Simulation summary

Compound & System & Method & Remark & log10 P (P in mol m⁻¹ s⁻¹ Pa⁻¹, dilute gas, 25 °C, median of 5 cells) \\
\hline
Y$_2$Si$_2$O$_7$ with an amorphous structure & one H2O molecule & transition-state theory on rev-vdW-DF2 on r²SCAN+rVV10 geometries & not checked against measurements; a learned potential made the glass; may hold only below about 10^-6 Pa; for the intact gas, which may also react with the glass; uncertain by an order of magnitude or more; a real film may be far more permeable; in some cells the gas reacts beyond the saddle, or a lower path may be missing, or what the saddle joins is unconfirmed, or the barrier is only a lower bound for its path, or one of the path's saddles is unconfirmed, so the barrier may be too low, or the top is approximate, as no saddle converged & -40.7 \\